HSE predicts that B4PAsSb2 (R3m) has an average volume per atom of 15.2 Å^3/atom.
PBEsol+DMFT predicts that F replacing Cl (FCl) (1-fold site) in Rb2PdHg2Cl8 (rubidium palladium mercury chloride) (C2/m) (1 in 16) has a maximum PM-phase persistent d-shell moment of 0.028 μB and a highest instantaneous on-site magnetic moment of the d electrons of 0.807 μB.
r²SCAN predicts that Ru replacing Nb (RuNb) in KNaLaNbO5 (P4/nmm) (1 in 4) has a ΔE_sub of 7.28 eV.
revM06 predicts that Ca substituting for V in Y2VO5 (C2/c) (1 in 4) has a computed HOMO-LUMO energy gap ΔE_HL of 4.850 eV, a total spin moment per cell of 1 μB and a maximum spin magnetic moment on a single atom of 0.983 μB.
r²SCAN gives the (11-20) surface of Ta2NbWC4 (R3m) (6.2 Å film) an E_surf of 3.07 J m-2.
r²SCAN gives Cs2AlGaC4O12 (P-1) an average volume per atom of 13.4 Å^3/atom.
vdW-DF2 predicts that Au replacing Ge (AuGe) in Heusler FeCo2Ge (1 in 8) has a DOS near E_F (about ±0.4 eV) of 1.001 states/eV per atom, a spin polarization ratio near the Fermi energy of -56.71 %, a total spin moment per cell of 43.64 μB and a maximum spin magnetic moment on a single atom of 2.852 μB.
SOGGA predicts that a neutral Cu vacancy in KCuHfS3 (Cmcm) (36-atom cell, from the pure elements) (remark: doubtful: it includes the strain energy of another functional's geometry) has a formation energy of 1.39 eV.
HSE gives a slab model of the (0001) surface of Co3Zn2Ge2 (cobalt zinc germanide) (about 13 Å thick (on the ordered crystal's own axes), with Ag for the outermost Zn) a DOS near E_F (about ±0.2 eV) of 0.428 states/eV per atom.
GGA-PBEsol predicts that a neutral vanadium-on-Zn antisite in V-Zn-Ga compound VZn3Ga3 (R-3m) (28-atom cell) has a DOS near E_F (about ±0.4 eV) of 0.350 states/eV per atom, a spin polarization ratio near the Fermi energy of -0.20 % and a maximum spin magnetic moment on a single atom of 0.221 μB.
r²SCAN gives the (110) facet of Ir2CoGe4 (iridium cobalt germanide) (C2/m) (9.8 Å film) an E_surf of 1.55 J m-2.
PET-OMAD-S+D3(BJ) (machine-learned potential) gives CuGa2AsTe2 (F222) an average volume per atom of 24.6 Å^3/atom.
GGA-PBEsol predicts that the (100) facet of RbCl2 (rubidium chloride) (I4/mmm) (4.5 Å film) has a computed E_g^dir of 2.502 eV.
vdW-DF-cx gives the (100) surface of Ca6GaAl (I4/mmm) (7.9 Å film) a work function φ of 2.15 eV.
HSE gives a neutral Au monovacancy (VAu) (site 2 of 5) in Ba-Ca-Au compound BaCaAu10 (Pmmm) (24-atom cell, from the pure elements) (remark: doubtful: it includes the strain energy of another functional's geometry) a formation energy of 0.83 eV.
PET-OMat-S (machine-learned potential) predicts that Ru replacing Fe (RuFe) in Heusler FeCo2Ga (1 in 8) has a ΔE_sub of 1.13 eV.